Computed values

GGA-PBEsol predicts that MnP-type nickel monosilicide (Pnma) (external pressure of 20 GPa) has a longest distance from Si to its first shell of neighbours of 2.583 Å and a change in volume of -8.675 %.

r2SCAN meta-GGA predicts that Si5Sn (P21/m) ((001) biaxial strain, ε = +2%) has a longest distance from Si to its first shell of neighbours of 2.612 Å and a strain normal to the (001) plane of -0.884 %.

r2SCAN meta-GGA gives moganite (SiO2) (C2/c) (+1% uniaxial strain along [001]) a longest distance from Si to its first shell of neighbours of 1.622 Å and a mean transverse strain of -0.071 %.

GGA-PBEsol predicts that Ti2Ta2Si3Ge (Pmm2) (+1.2% biaxial strain in the (001) plane) has a longest distance from Si to its first shell of neighbours of 3.149 Å and a strain normal to the (001) plane of -1.405 %.